DFT results

orthorhombic Y2AlSi2 in Immm, no. 71; phonons alone in PBEsol, at 300 K; electron mean free path at room temperature 7.5 nm
orthorhombic IrCuGaAl in Cmme, no. 67; phonons alone in PBEsol, at 300 K; electron mean free path at room temperature 42.8 nm
cubic LiIrPtGa in F-43m, no. 216; phonons alone in PBEsol, at 300 K; electron mean free path at room temperature 36.2 nm
hexagonal W2Ir3Zn in P-6m2, no. 187; phonons alone in PBEsol, at 300 K; electron mean free path at room temperature 10.2 nm
orthorhombic YRhH4 in Cmcm, no. 63; phonons alone in PBEsol, at 300 K; electron mean free path at room temperature 7.6 nm
ThPo in Pm-3m; phonons alone in PBEsol, at 300 K; electron mean free path at room temperature 27.1 nm
tetragonal YCoGa5 in P4/mmm, no. 123; phonons alone in PBEsol, at 300 K; electron mean free path at room temperature 12.5 nm
C11b Zr2Pd; phonons alone in PBEsol, at 300 K; electron mean free path at room temperature 7.5 nm
orthorhombic SrNiSn2 in Cmcm, no. 63; phonons alone in PBEsol, at 300 K; electron mean free path at room temperature 6.4 nm
trigonal TlTiTaSe4 in P3m1, no. 156; phonons alone in PBEsol, at 300 K; electron mean free path at room temperature 3.8 nm
cubic Pt2CuZn in Fm-3m, no. 225; phonons alone in PBEsol, at 300 K; electron mean free path at room temperature 62.3 nm
hexagonal TaMoSe2S2 in P-6m2, no. 187; phonons alone in PBEsol, at 300 K; electron mean free path at room temperature 2.8 nm
tetragonal SrMg2Pd2 in I4/mmm, no. 139; phonons alone in PBEsol, at 300 K; electron mean free path at room temperature 24.7 nm
NbSiAs in P4/nmm; phonons alone in PBEsol, at 300 K; electron mean free path at room temperature 13.9 nm
hexagonal TiMoC2 in P63/mmc, no. 194; phonons alone in PBEsol, at 300 K; electron mean free path at room temperature 24.5 nm
tetragonal LuOs2Si2 in I4/mmm, no. 139; phonons alone in PBEsol, at 300 K; electron mean free path at room temperature 6.9 nm
hexagonal SrNiP in P-6m2, no. 187; phonons alone in PBEsol, at 300 K; electron mean free path at room temperature 7.6 nm
tetragonal VGa3 in I4/mmm, no. 139; phonons alone in PBEsol, at 300 K; electron mean free path at room temperature 21.4 nm
Re2Zn in P63/mmc; phonons alone in PBEsol, at 300 K; electron mean free path at room temperature 8.6 nm
TaV2 Laves phase in Fd-3m, no. 227; phonons alone in PBEsol, at 300 K; electron mean free path at room temperature 1.8 nm
cubic LuCuZnIn in F-43m, no. 216; phonons alone in PBEsol, at 300 K; electron mean free path at room temperature 13.0 nm
orthorhombic LiBaPbSn in Cmcm, no. 63; phonons alone in PBEsol, at 300 K; electron mean free path at room temperature 5.0 nm
L12 YIn3; phonons alone in PBEsol, at 300 K; electron mean free path at room temperature 9.8 nm
cubic Au3Cd in Pm-3m, no. 221; phonons alone in PBEsol, at 300 K; electron mean free path at room temperature 15.9 nm
hexagonal TiCuSn in P63mc, no. 186; phonons alone in PBEsol, at 300 K; electron mean free path at room temperature 5.7 nm
hexagonal YPd3H in P63/mmc, no. 194; phonons alone in PBEsol, at 300 K; electron mean free path at room temperature 27.0 nm
orthorhombic UZr2C3 in Immm, no. 71; phonons alone in PBEsol, at 300 K; electron mean free path at room temperature 9.4 nm
hexagonal Nb2ZnC in P63/mmc, no. 194; phonons alone in PBEsol, at 300 K; electron mean free path at room temperature 6.4 nm
rhombohedral RbKCu4Si2 in R-3m, no. 166; phonons alone in PBEsol, at 300 K; electron mean free path at room temperature 8.5 nm
Zr2B2S in P-6m2; phonons alone in r²SCAN, at 300 K; electron mean free path at room temperature 23.6 nm
Sc3MgO in Pm-3m; phonons alone in PBEsol, at 300 K; electron mean free path at room temperature 9.3 nm
trigonal CaAl2Si2 in P-3m1, no. 164; phonons alone in PBEsol, at 300 K; electron mean free path at room temperature 14.6 nm